Computed values

r²SCAN gives VTaMgO6 (space group Cm) a mean distance from V to its 5 nearest neighbours of 1.849 Å and a mean distance from Ta to its 5 nearest neighbours of 1.952 Å.
r²SCAN predicts that VWO5 (space group C2/c) has a mean distance from V to its 5 nearest neighbours of 2.048 Å.